Compound; Symmetry; Method; Net moment [μB per atom]
Ca3Al2As4; Pnnm; r2SCAN+rVV10; 0.00
Pt1 Rh5; No. 65; DFT-r2SCAN; 0.00